Calculations on the (101) surface of GdCuSb2 (P4/nmm) with DFT-r2SCAN yield a γ_surf of 0.79 J/m².
With r2SCAN+rVV10, we obtain for Hf₁₅CaO₃₁ (P1, No. 1) a bulk elastic modulus of 202 GPa.
With DFT-HSE06, we obtain for gamma-In₂Se₃ a hole Fermi surface complexity factor (HSE06) of 0.7, a smallest principal hole effective mass (HSE06) of 1.76 m_e, a largest principal hole effective mass (HSE06) of 1.93 m_e, a smallest HSE06 direct gap between the top two valence bands near the band edge of 0.02 eV, an assured Nv*K* for holes (HSE06) of 0.7 and an assured hole DOS mass mdh calculated with the HSE06 hybrid functional of 1.40 m_e.
Calculations on the (111) facet of Cu₃Ge (Pm3̄m, No. 221) (slab: large) with DFT-r2SCAN yield an Ead of F using r²SCAN of -0.313 eV.
With DFT-r2SCAN, we obtain for Zr₂Y₂N₃ (Cm, No. 8) a ΔEf of -1.65 eV per atom.
With DFT-r2SCAN, we obtain for the (001) facet of ErBa₂O₃Cl (P4/nmm, No. 129) (remark: 4f levels left out) a valence band maximum below the vacuum level of 5.87 eV.
With r2SCAN+rVV10, we obtain for CaLiAs (Pnma, No. 62) a theoretical density of 3.34 g/cm3, an energy relative to competing phases of -85 meV/atom and an E_coh per atom of 3.54 eV per atom.
With DFT-r2SCAN, we obtain for Au₄Pd₃La₂ (Fmmm, No. 69) a magnetic moment of 0.00 μB/atom.
With DFT-r2SCAN, we obtain for the (100) facet of W₇Rh₁₆SeO₄₈ (Fmmm, No. 69) a γ_surf of 1.37 J/m².
With DFT-r2SCAN, we obtain for Ga₂Cd₂O₅ (R3m, No. 160) a STH level depth of 0.77 eV and a hole self-trapping energy of 0.27 eV.
Calculations on GaSb (P4/nmm, No. 129) with r2SCAN+rVV10 yield an atomic volume of 25.8 Å^3/atom.
With DFT-r2SCAN, we obtain for Zn₄Au₄Na₅ (I4/m, No. 87) a shear modulus of 10 GPa and a Young's modulus E of 28 GPa.
With DFT-r2SCAN, we obtain for Ti₇AlN₈ (Fm3̄m, No. 225) a theoretical density of 5.26 g/cm3, an energy relative to competing phases of 72 meV/atom, an E_coh per atom of 6.50 eV per atom and a density of states at the Fermi level of 0.42 per eV per atom.
With r2SCAN+rVV10, we obtain for CaBiO2Cl (P21/m) an interband spacing to the next-higher band at the electron band edge of 0.82 eV, a smallest separation ΔE_min to the next band for near-edge hole states of 0.25 eV, a lowest hole effective mass in any crystal direction of 1.53 m_e, a mh* along the heaviest direction of 2.59 m_e, an energy separation between the VBM and the opposite-spin valence band edge of 0.00 eV and a separation ΔE between the top valence band and the next lower band at the hole band edge of 0.53 eV.
With the study of adsorption in HSE06+D4 (starting from r2SCAN+rVV10's structures), we obtain for the (10-1) surface of BiScS3 (P21/m) an adsorption energy of oxygen from HSE06 with the D4 dispersion correction of 1.37 eV, an adsorption energy of sulfur from HSE06 with the D4 dispersion correction of 0.18 eV and an E_ads(O) − E_ads(S) (HSE06+D4) of 1.19 eV.
With DFT-r2SCAN, we obtain for the (001) facet of AlBa₃As₃ (Cmce, No. 64) a γ_surf of 0.36 J/m².
With DFT-r2SCAN, we obtain for the (112̄2) facet of ZnKP (P6₃/mmc, No. 194) a γ_surf of 0.57 J/m².
Calculations on the F interstitial (Fᵢ) in Zr₅YN₄ (C2/m, No. 12) with DFT-r2SCAN yield a binding energy of a single interstitial F atom of 3.85 eV, a V(host + one F atom) − V(host) of 1.5 Å3 and a net cell magnetic moment change ΔM for one added F atom of 0.00 μB.
Calculations on the (130) surface of YSn2 (Cmcm) with DFT-r2SCAN yield a γ_surf of 0.89 J/m².
Calculations on Sn₂MnLu (P2₁/m, No. 11) with DFT-r2SCAN yield an atomic volume of 23.3 Å^3/atom.
With DFT-r2SCAN, we obtain for Zr4BN (R-3m) an area-weighted mean surface energy from the Wulff construction of 1.70 J/m², a flatness of the crystal's equilibrium form of 1.256, an elongation of the equilibrium crystal habit of 1 and a ΔEf (5 nm particle) of -0.557 eV per atom.
Calculations on the (104) facet of Mn₂LaGe₂ (I4/mmm, No. 139) with DFT-r2SCAN yield a γ_surf of 1.12 J/m².
With RPBE, we obtain for Ti₄ScN₅ (Immm, No. 71) a RPBE ΔE_ads(*H) of 0.35 eV.
Calculations on Rb₂S₅ (P2₁2₁2₁, No. 19) with r2SCAN+rVV10 yield a computed smallest direct band-gap energy Eg,dir of 2.01 eV.
With DFT-r2SCAN, we obtain for the (001) surface of Pd5Te7 (C2/m) a γ_surf of 0.32 J/m².
Calculations on ScP₅ (P2₁/m, No. 11) with the study of doping limits (r2SCAN, against HSE06's band edges) yield an n-type Fermi-level limit below EC of -1.03 eV.
Calculations on the (210) facet of NiZrGe (Pnma, No. 62) with the study of a molecule's splitting in DFT (r2SCAN, on a path from the gas that only a learned potential relaxed) (remark: on (210)) yield a ΔE‡_diss from H₂(g) (r²SCAN) of 0 eV.
With DFT-r2SCAN, we obtain for Ruddlesden-Popper ZrBa₂O₄ a STH level depth of 1.52 eV and a hole self-trapping energy of 0.50 eV.
With G0W0 from r2SCAN, we obtain for Pb₃NaCl₇ (Cmcm, No. 63) a computed Eg (G0W0) of 5.41 eV.
With DFT-r2SCAN, we obtain for AlFe₃Si₂ (P4/mmm, No. 123) a shear modulus of 155 GPa and a Young's modulus E of 384 GPa.
With r2SCAN+D4, we obtain for SbAsSe3 (Pnma) an atomic volume of 26.8 Å^3/atom.
Calculations on As₂TeSe₆ (C2/m, No. 12) with r2SCAN+rVV10 yield a shear modulus of 16 GPa and a Young's modulus E of 43 GPa.